Calculated properties

1. MgPb₂SnSe₄ (C2/m), at 1 gigapascals: DFT (LDA) mean atomic volume 24.7 Å^3/atom
2. SbFeO₃ (Pm): AM05 (remark: not the ground state) net spin moment 1.00 Bohr magnetons per atom
3. ordered Ga₀.₂Al₀.₈Sb (I-4m2): hybrid DFT (HSE06) computed lowest direct bandgap 1.488 eV [experimental value: Ga0.2Al0.8Sb (alloy, F-43m): band gap 1.49 eV (300 K, cast ingot, p-type 8.6e17 to 2.8e18 cm-3, optical)]
4. Re₃Si₄ (I4/mmm): DFT-PBEsol mean atomic volume 13.0 Å^3/atom